Simulation summary

Sc6MoO12 [No. 148] was studied in r²SCAN's bands fitted to HSE06's (with spin-orbit coupling), where its input bandgap (HSE06+SOC) equals 3.79 eV.
Within r²SCAN's bands fitted to HSE06's (with spin-orbit coupling), Ba2AgBi [No. 225] (temperature: 300, bands: hse06, carriers: holes, doping: 19) is found to have an input bandgap (HSE06+SOC) of 0.23 eV.
Within r²SCAN's bands fitted to HSE06's (with spin-orbit coupling), KSnSb [R3m] (temperature: 600, bands: hse06, carriers: electrons, doping: 19) is found to have an input bandgap (HSE06+SOC) of 0.68 eV.
Within r²SCAN's bands fitted to HSE06's (with spin-orbit coupling), ordered LiHf0.5Ti0.5RhGe0.5Si0.5 [No. 160] (temperature: 900, bands: hse06, carriers: holes, doping: 19) is found to have an input bandgap (HSE06+SOC) of 1.87 eV.
Within r²SCAN's bands fitted to HSE06's (with spin-orbit coupling), GaGe2SbTe6 [No. 149] is found to have an input bandgap (HSE06+SOC) of 0.29 eV.
Within r²SCAN's bands fitted to HSE06's (with spin-orbit coupling), IrGaSi [No. 41] (temperature: 900, bands: hse06, carriers: electrons, doping: 19) is found to have an input bandgap (HSE06+SOC) of 0.77 eV.
Within r²SCAN's bands fitted to HSE06's (with spin-orbit coupling), Cu2SiTe3 [Cmc21] (temperature: 900, bands: hse06, carriers: holes, doping: 19) is found to have an input bandgap (HSE06+SOC) of 0.81 eV.
Within r²SCAN's bands fitted to HSE06's (with spin-orbit coupling), ordered Li3HfZr2.5Ti0.5Ni4In3Pb [No. 8] (temperature: 300, bands: hse06, carriers: electrons, doping: 19) is found to have an input bandgap (HSE06+SOC) of 0.62 eV.
Within r²SCAN's bands fitted to HSE06's (with spin-orbit coupling), PbBi2Te4 [R-3m] (temperature: 600, bands: hse06, carriers: holes, doping: 19) is found to have an input bandgap (HSE06+SOC) of 0.28 eV.
Within r²SCAN's bands fitted to HSE06's (with spin-orbit coupling), Ca2W3O8 [Cm] is found to have an input bandgap (HSE06+SOC) of 1.96 eV.
FeSi-type osmium monosilicide [No. 198] (temperature: 600, bands: hse06, carriers: holes, doping: 19) was studied in r²SCAN's bands fitted to HSE06's (with spin-orbit coupling), where its input bandgap (HSE06+SOC) equals 0.77 eV.
Within r²SCAN's bands fitted to HSE06's (with spin-orbit coupling), NaYSnTe3 [No. 12] (temperature: 600, bands: hse06, carriers: holes, doping: 19) is found to have an input bandgap (HSE06+SOC) of 0.69 eV.
Within r²SCAN's bands fitted to HSE06's (with spin-orbit coupling), ordered Mg0.75Cd0.25Sb2 [No. 21] is found to have an input bandgap (HSE06+SOC) of 1.23 eV.
Within r²SCAN's bands fitted to HSE06's (with spin-orbit coupling), Ba2ZnN2 [No. 139] (temperature: 600, bands: hse06, carriers: holes, doping: 19) is found to have an input bandgap (HSE06+SOC) of 1.21 eV.
Within r²SCAN's bands fitted to HSE06's (with spin-orbit coupling), Sb2Te3 [P-3m1] (temperature: 300, bands: hse06, carriers: holes, doping: 19) is found to have an input bandgap (HSE06+SOC) of 0.16 eV.
Ba4Bi2Te [I-42d] (temperature: 900, bands: hse06, carriers: electrons, doping: 19) was studied in r²SCAN's bands fitted to HSE06's (with spin-orbit coupling), where its input bandgap (HSE06+SOC) equals 0.95 eV.
Within r²SCAN's bands fitted to HSE06's (with spin-orbit coupling), YRhTe [No. 216] (temperature: 600, bands: hse06, carriers: holes, doping: 19) is found to have an input bandgap (HSE06+SOC) of 0.87 eV.
Na2ZnSn4Ge [No. 9] (temperature: 600, bands: hse06, carriers: holes, doping: 19) was studied in r²SCAN's bands fitted to HSE06's (with spin-orbit coupling), where its input bandgap (HSE06+SOC) equals 0.63 eV.
Within r²SCAN's bands fitted to HSE06's (with spin-orbit coupling), ordered Sn0.5Ge0.5Se2 [No. 91] (temperature: 900, bands: hse06, carriers: holes, doping: 19) is found to have an input bandgap (HSE06+SOC) of 0.53 eV.
Within r²SCAN's bands fitted to HSE06's (with spin-orbit coupling), CaSn2N2 [No. 166] (temperature: 600, bands: hse06, carriers: holes, doping: 19) is found to have an input bandgap (HSE06+SOC) of 2.07 eV.
Cd5OS4 [No. 119] was studied in r²SCAN's bands fitted to HSE06's (with spin-orbit coupling), where its input bandgap (HSE06+SOC) equals 1.72 eV.
ordered ZnSb1.5As0.5 [No. 14] (temperature: 600, bands: hse06, carriers: holes, doping: 19) was studied in r²SCAN's bands fitted to HSE06's (with spin-orbit coupling), where its input bandgap (HSE06+SOC) equals 0.83 eV.
Within r²SCAN's bands fitted to HSE06's (with spin-orbit coupling), ordered Mg0.5Cd0.5Sb2 [No. 22] (temperature: 600, bands: hse06, carriers: electrons, doping: 19) is found to have an input bandgap (HSE06+SOC) of 0.93 eV.
NaCu3HfSe4 [No. 215] (temperature: 900, bands: hse06, carriers: electrons, doping: 19) was studied in r²SCAN's bands fitted to HSE06's (with spin-orbit coupling), where its input bandgap (HSE06+SOC) equals 2.40 eV.
ordered K0.5Na0.5In0.25Al0.75BiSb3 [No. 6] (temperature: 600, bands: hse06, carriers: electrons, doping: 19) was studied in r²SCAN's bands fitted to HSE06's (with spin-orbit coupling), where its input bandgap (HSE06+SOC) equals 0.47 eV.
K2NaAl3Sn15 [P1] (temperature: 900, bands: hse06, carriers: holes, doping: 19) was studied in r²SCAN's bands fitted to HSE06's (with spin-orbit coupling), where its input bandgap (HSE06+SOC) equals 0.74 eV.
AgScSe2 [No. 164] was studied in r²SCAN's bands fitted to HSE06's (with spin-orbit coupling), where its input bandgap (HSE06+SOC) equals 1.38 eV.
orthorhombic ruthenium ditelluride (temperature: 600, bands: hse06, carriers: electrons, doping: 19) was studied in r²SCAN's bands fitted to HSE06's (with spin-orbit coupling), where its input bandgap (HSE06+SOC) equals 0.97 eV.